Computed values

Formula	Functional	Modulus of elasticity in shear (isotropic) [GPa]	E (polycrystalline average) [GPa]	Aggregate Poisson's ratio	Single-crystal elastic constant C11 [GPa]	Single-crystal elastic constant C12 [GPa]	Single-crystal elastic constant C13 [GPa]	experimental value
chalcopyrite CdGeAs₂	rev-vdW-DF2	27.0	69.6	0.289	81.6	42.4	44.0	shear modulus = 28 GPa, Young's modulus = 76 GPa, Poisson's ratio = 0.32, C11 = 94.5 GPa (tetragonal, single crystal, 298 K), C12 = 59.6 GPa (chalcopyrite, single crystal, 290 K, ultrasonic wave velocity), C13 = 59.6 GPa (single crystal)